DFT results

We ran HSE06 hybrid DFT on BaPb2SnTe4 (P4/mmm) and found that its calculated VBM–CBM gap is 1.03 eV.
We ran HSE06+D3(BJ) on ordered Bi2Te2Se0.5S0.5 (P2/m) and found that its calculated VBM–CBM gap is 0.44 eV.
We ran GGA-PBEsol on Cd4Zn3S6Se (R3m) (at 4 GPa) and found that its calculated VBM–CBM gap is 0.77 eV.
We ran HSE06 hybrid DFT on In5Ga2AsSb6 (R3m) and found that its calculated VBM–CBM gap is 0.00 eV.
We ran r2SCAN meta-GGA on LuSbO2 (C2/m) and found that its calculated VBM–CBM gap is 0.00 eV.
When SnTaNbS5O (Cm) is calculated with HSE06 hybrid DFT, the calculated VBM–CBM gap is 0.66 eV.
When TiNbPtAl5 (Pmm2) is calculated with HISS, the calculated VBM–CBM gap is 0.00 eV.
When ordered Ge0.25Si0.75O2 (P2/m) is calculated with HSE06 hybrid DFT, the calculated VBM–CBM gap is 6.10 eV.